According to PBEsol, PdNi3 (010) in C2/m (thickness t = 3.9 Å) has a total magnetic moment per atom of 0.7 μ_B/atom.
According to PBEsol+SOC, VPd2NiGe2 (001) in P2_1/m (thickness t = 7.2 Å) has a total magnetic moment per atom of 0.3 μ_B/atom.
According to r²SCAN, MnCuPt8Pd6 in Cmmm has a total magnetic moment per atom of 0.4 μ_B/atom.
At the PBEsol level, Mn3Ir in Pm-3m (remark: doubtful) shows a total magnetic moment per atom of 0.2 μ_B/atom.